DFT results

## W [Im-3m], free-standing 1.01 nm diameter [100] nanowire, 16 atoms per repeat, 300 K, current along the wire
PBEsol + non-self-consistent spin-orbit coupling on rescaled r²SCAN geometries results
remark: not checked against measurements
conductance in the ballistic limit: 10.6 G₀
ballistic conductance per unit area: 1.03 ×10¹⁵ S/m²
conductance per unit cross section relative to bulk in the ballistic limit: 1.15
CRTA conductivity divided by the bulk value at identical τ: 0.684

## molybdenum [Im-3m, cubic], (9 9 -2) facet, non-reconstructed, misoriented from the (110) plane
RPBE on rescaled PBEsol geometries results
remark: not checked against measurements
surface energy: 2.78 J m-2

## nickel monosilicide [Pnma, orthorhombic], cobalt diffusion via vacancies, Si-site species + V_Si pair, cell setting with b < a < c
r²SCAN results
net Bader charge of the Co atom in the transition state: 0.12 e
Co magnetic moment at the saddle point: 1.74 μ_B
transition-state relaxation volume: -0.7 Å3
closest Co-Si contact in the saddle-point configuration: 2.26 Å
closest Co-Ni contact in the saddle-point configuration: 2.32 Å

## zinc- and zirconium-codoped wurtzite GaN, with 12.5% and 12.5% of cation sites occupied, respectively, fully relaxed, single Ga36Zn6Zr6N48 SQS
r²SCAN+rVV10 results
remark: not checked against measurements
ε_⊥(0) relative to c at fixed strain: 10.85
static dielectric tensor component ε_33 at fixed strain: 14.43

## low-density a-InGaZnO4 (ρ = 5.53 g/cm³), O atom (neighbours Zn at 1.91 Å (which has 4 O), Zn at 2.04 Å (5 O), Zn at 2.06 Å (4 O), In at 2.14 Å (6 O)), melt-quench model no. 1, without defects, 1 eV smearing, energy calibration from the experimental ZnO peak position
LAK with a full core hole on r²SCAN geometries results
remark: not checked against measurements; a learned potential made the glass
cross section at the 1st of 4 maxima in the O K-edge NEXAFS spectrum: 1.24 Mb
maximum cross-section σ_max of O K-edge absorption peak 2 of 4: 0.62 Mb
O K-edge XANES peak cross-section (peak 3 of 4): 0.48 Mb
peak absorption cross section σ_peak at the oxygen K edge (4th peak out of 4): 0.37 Mb

## the gas-phase ion-pair formation e⁻ + ReMe → Re⁺ + CH3⁻ + e⁻
B2GP-PLYP-D3(BJ)//ωB97X-D3(BJ) results
remark: not checked against measurements
0 K thermochemical limit for the reaction: 9.95 eV

## Co_2 cluster on 1L-WSe2, without surface reaction
PBEsol results
remark: the same calculation in r2SCAN+rVV10 missed its lab check; an atom lies within the surface; rests on an intact structure that is metastable against reacting with the surface; the flat form isn't level
energy of the heaped or upright form less the flat-lying form: 1.07 eV

## bulk HfF4 [C2/c], etch reaction HfF4(s) + HCl(g) → HfF3Cl(g) + HF(g)
RPBE//r²SCAN+rVV10 results
remark: only r2SCAN+rVV10 has a lab check's verdict
overall reaction energy per removed atom: 0.69 eV

## Si [Fd-3m], interstitial Pd at the coherent twin boundary on (111), charge 0
PBEsol on rescaled r²SCAN geometries (VASP) results
remark: not checked against measurements
segregation energy at the lowest-energy site in the fault (negative = bound): 0.009 eV

## gas-phase dissociative ionization e⁻ + Ta(NEt2) → Ta + NEt2⁺ (rearranged) + 2 e⁻
PBE0-D3(BJ)//ωB97X-D3(BJ) results
remark: not checked against measurements; an atom's spin-orbit lowering may be too small
0 K thermochemical limit for the reaction: 8.69 eV

## near-interface H interstitial at coherently strained Al0.25Ga0.75N on GaN(0001), 0.1 Å into the Al0.25Ga0.75N from interface 2, the N face, (000-1), of GaN against Al0.25Ga0.75N, bonded to 1 Ga + 1 N at charge +1, bonded to 1 Al + 2 Ga at charge -1
HSE06 results
remark: one site in one model; one charge is only metastable; this method missed its lab check; includes rebonding
vertical charge transition level above the GaN VBM (charge 0 → +1): -0.01 eV
energy gained by relaxing the defect in charge state +1 from the geometry of charge state 0: 3.65 eV
offset ΔQ of the potential energy minima in the configuration coordinate diagram, +1/0: 8.4 amu^½ Å

## substrate-free HfO2 film 6 cation layers thick, cut parallel to the (100) plane of the non-polar Pbcn crystal, orientation given for a 4.9 × 5.7 × 5.2 Å bulk cell, top and bottom each with 1 × (O exchanged for 2 F) per 30 Å²
r²SCAN on r²SCAN+rVV10 geometries results
remark: not checked against measurements
surface energy (mean of both faces, relative to the crystal and free HF and H2O at 0 K): 0.51 J m-2
relative energy ΔE with the bulk m-phase (P21/c) and isolated HF and H2O at 0 K as reference states: 251.6 meV per cation
energy of the parent bulk crystal relative to the bulk monoclinic (P21/c) phase: 92.7 meV per cation
reaction energy relative to the bare film per O replaced by 2 F, consuming HF and releasing H2O (negative if favorable): -2.970 eV
absolute difference in E_vac between the top and bottom surfaces: 0.00 eV

## amorphous In-Ga-Zn oxide (In:Ga:Zn = 4:2:3), Ga atom (neighbours O at 1.81, 1.83, 1.84 and 1.87 Å; nearest metal Zn at 3.08 Å), defect-free, quenched sample 3
LAK ΔSCF on r²SCAN geometries results
remark: not checked against measurements; a learned potential made the glass
Ga 2p chemical shift in binding energy, referenced to the average of all Ga sites in the defect-free film: -0.22 eV

## cubic indium monophosphide [F-43m, cubic], fluorine interstitial (F_i), N_defect = 1e20 cm^-3, charge state -1, free-carrier scattering omitted
r²SCAN + T-matrix and Boltzmann transport results
remark: this method missed its lab check on dopants that give free carriers; the defect's scattering is probably a little low
κ_L (300 K, massless defect, IFC perturbation only): 36.4 W/m·K

## α-cristobalite SiO2(101) slab with single (Q3) silanols at a coverage of 4.9 nm⁻², surface O atom (bonded to Si, and to Hf of the adsorbate; 0.3 Å below the adsorbate-free surface's top heavy atom) beside reacted Hf(OiPr)4 (turned into C12H29HfO4 (with H from the slab, on O)), θ = 0.61 nm⁻²
r²SCAN ΔSCF on r²SCAN+rVV10 geometries results
remark: its lab check passed, but had no case like this; other products may be lower
O 1s BE (vs. E_vac of the adsorbate-free surface, one-point calibration to experiment): 535.96 eV
O 1s core-level shift with respect to the substrate line: -2.01 eV
O 1s XPS shift due to initial-state effects, measured from the substrate's own peak: -1.38 eV
final-state contribution to the O 1s core-level shift relative to the substrate peak: -0.63 eV

## the gas-phase dissociative ionization e⁻ + HfCp2 → HfCp⁺ + Cp + 2 e⁻
PBE0-D3(BJ)//ωB97X-D3(BJ) results
remark: not checked against measurements; a ground state's spin is unsure
0 K thermochemical limit for the reaction: 10.55 eV

## CH2CHC* + O* → CH2CC* + OH* on Ir(211)
optB88-vdW//rev-vdW-DF2 results
remark: not checked against measurements
reaction energy for separately adsorbed reactants and products: -0.05 eV

## hydroxylated m-ZrO2(-111) with 4.5 bridging OH/nm², MoO2Cl2 adsorbed on a full inhibitor layer of butanal (bound by butanal + H* → C4H9O*; 3.0 per nm²), less one molecule per cell,, surface cell area 1.33 nm²
rev-vdW-DF2//r²SCAN+rVV10 results
remark: not checked against measurements
adsorption energy of the intact molecule, negative when bound: -1.88 eV

## reaction TaBr4(g) → TaBr3(g) + Br(g)
r²SCAN-D4//ωB97X-D3(BJ) results
remark: not checked against measurements; a ground state's spin is unsure
0 K bond dissociation energy: 3.92 eV

## reaction Al(N(CH3)2)(CH3)* → Al(N(CH3)2)* + CH3* on Al-terminated γ-TiAl(110)
r²SCAN+rVV10//rev-vdW-DF2 results
remark: the same calculation in rev-vdW-DF2 missed its lab check; only an estimate, as no saddle converged; the slab's lower magnetic state isn't used
activation energy (E_a) relative to the adsorbed reactant state: 1.04 eV

## one Ir atom on free-standing monolayer h-BN with a single B vacancy, where it lands, in a periodic sheet of 71 atoms
HSE06+rVV10 on r²SCAN+rVV10 geometries results
highest occupied molecular orbital (HOMO) energy with respect to the vacuum on the atom's side of the sheet: -5.61 eV
bottom empty electronic level, measured from the vacuum level on the side where the atom sits: -2.25 eV

## exit-channel complex of the gas-phase Al(C2H5)3 + Si2H6 → Al(C2H5)2(SiH3) + SiH3CH2CH3 silylation, singlet spin state
ωB97M-V//ωB97X-D3(BJ) results
remark: not checked against measurements
H_rel (298 K, separated reactants as zero): -37.5 kJ mol⁻¹

## the gas-phase addition MoO2Cl2 + SiH4 → MoH(O)(SiH3O)Cl2
CCSD(T)//ωB97X-D3(BJ) results
remark: not checked against measurements; its basis overbinds saddles with such heavy atoms, so the barrier is probably too low
activation enthalpy at 298 K relative to the separated reactants on the singlet surface: 91.3 kJ mol⁻¹

## SiH2I2 adsorbate on the silicon-terminated (112) face of tetragonal-phase MoSi2
rev-vdW-DF2 results
remark: this method missed its lab check on binding energies
harmonic free energy of adsorption at 10 Pa and 200 °C: 0.65 eV
harmonic free energy of adsorption at 10 Pa and 300 °C: 0.91 eV
harmonic free energy of adsorption at 10 Pa and 400 °C: 1.16 eV